Within r2SCAN, Co on a Ni site at the Σ9 (221)[1-10] symmetric tilt grain boundary of CsCl-structured NiAl (optimal segregation site, A = 0.74 nm² per solute atom) is found to have a shortest Co-Al distance from the solute of 2.41 Å, a shortest Co-Ni distance from the solute of 2.64 Å, a Bader charge of the Co solute of -2.11 e, a Hirshfeld magnetic moment of the Co solute of 0.57 μB and a Voronoi volume of the Co solute of 11.9 Å³.
Co substituting for Sc at the coincidence interface of Al3Sc(111) with O-terminated α-quartz SiO2(0001) (most stable site, one solute atom per 0.87 nm², matched at 3:4 surface cells, rotated by 30°, SiO2 strained by 1.7% and 1.7%) was studied in r2SCAN (remark: an idealized interface, with no sites tried inside the SiO2; the partner has distorted; a lower structure may exist), where its shortest Co-Al distance from the solute equals 2.28 Å, its Bader charge of the Co solute equals -4.31 e, its Hirshfeld magnetic moment of the Co solute equals 0.00 μB and its Voronoi volume of the Co solute equals 12.6 Å³.